DFT results

Hf2TiS6 [#12] by r2SCAN (remark: doubtful) -> electron effective mass 0.71 mₑ